Simulation summary

[PBE] GdHO (space group Pnma): ΔEf = -2.18 eV per atom
[r²SCAN] FeSc₂ (space group I4/mmm, No. 139): ΔEf = 0.03 eV per atom
[r²SCAN] Ba3Fe2F10 (space group I4/mmm): ΔEf = -3.46 eV per atom
[PBE] Bi₂RhCoZr₂ (space group I4̄2d, No. 122): ΔEf = -0.56 eV per atom
[PBE] trirutile WTaLiO₆: ΔEf = -2.46 eV per atom
[PBE] La₂SCl₂ (space group P3̄m1, No. 164): ΔEf = -2.22 eV per atom
[PBE] tantalum monoboride (space group Fm3̄m, No. 225): ΔEf = -0.67 eV per atom
[r²SCAN] LiCa2YO4 (space group Fmm2): ΔEf = -3.16 eV per atom
[r²SCAN+U+rVV10] Rb4Fe3Cl12 (space group R-3m): ΔEf = -1.64 eV per atom
[PBE] ordered Sn₀.₂Ge₀.₈Te (space group R3m, No. 160): ΔEf = -0.12 eV per atom
[r²SCAN] KWSbO6 (space group F-43m): ΔEf = -1.96 eV per atom
[r²SCAN] EuBrCl (space group Pnma, No. 62): ΔEf = -2.56 eV per atom
[r²SCAN] Ni4O5 (space group C2/m): ΔEf = -1.08 eV per atom
[r²SCAN] ZnAgF₅ (space group P1̄, No. 2): ΔEf = -1.78 eV per atom
[r²SCAN] Sc(OH)F2 (space group Pmc21): ΔEf = -3.23 eV per atom
[r²SCAN] SnTlS₂ (space group Fd3̄m, No. 227): ΔEf = -0.40 eV per atom